Calculated properties

formula	case	method	remark	ΔE_TS relative to the clean surface (gas-phase reference for both) [eV]
NH3(ads) → NH2(ads) + H(ads) on Ru(0001) with 1.3 nm⁻² of preadsorbed hexafluoroacetylacetonate	1.59 nm² cell, hfac: hexafluoroacetylacetonate	optB88-vdW//rev-vdW-DF2	the same calculation in rev-vdW-DF2 missed its lab check on clean surfaces' barriers; the clean surface's cell may differ in width	-0.17